Simulation summary

| Compound | Space group | Theory | Result |
|---|---|---|---|
| Sc3GaO6 | P-3m1 | HSE06 | computed band gap 4.04 eV |
| PdCa2H4 | I4/mmm, tetragonal | HSE06 | volume 12.6 Å³/atom |